Computed values

formula, space group, case, theory, remark, result
MgZn3O4, No. 156, -1.6% equibiaxial strain in (0001), WC, -, orientationally averaged effective hole mass (harmonic average) 0.637 mₑ
SnAsF, No. 216, -, PBE, -, average volume per atom 20.1 Å^3/atom
HgZn2SeTe2, No. 156, -, PBEsol, without LO-TO splitting, highest-frequency Γ mode without LO–TO splitting 214 1/cm
Au2Cu3NiSn2, No. 6, -, MACE-MPA-0 (machine-learned potential), -, frequency of the lowest Γ-point optical mode (negative values denote imaginary frequencies) 36.52 1/cm
Al3B5As8, Pmm2, -, LDA, doubtful: it includes the strain energy of another functional's geometry, ΔH_f 0.48 eV per atom
InGa2Al3As6, Pm, +3% shear strain between [010] and [001], PBE, -, theoretical minimum direct band gap 0.723 eV
NbSe2, -, two-dimensional crystal, WC, -, D(E) averaged from about 0.2 eV below to about 0.2 eV above E_F 0.871 states/eV per atom
NbRuCo2, No. 123, -, PET-OMat-S (machine-learned potential), -, frequency of the lowest Γ-point optical mode (negative values denote imaginary frequencies) 153.7 1/cm
HfGe3O8, No. 71, -, PBE, doubtful, electron effective mass m* 0.25 mₑ
Zn2SnSiO6, No. 146, -, PBE+U, -, theoretical minimum direct band gap 2.613 eV
rhombohedral Ba2BiTaO6, -, +1% equibiaxial strain in (0001), PBE, -, a-axis lattice constant 6.210 Å; c-axis lattice parameter 14.71 Å; mass density 7.712 g cm⁻³; mean nearest-neighbor separation 2.205 Å; smallest first-neighbour distance of oxygen 2.020 Å; first-shell O bond distance (max.) 2.020 Å
TlNaNiF4, I4mm, -, SevenNet-0 (machine-learned potential), without LO-TO splitting, highest-frequency Γ mode without LO–TO splitting 406 1/cm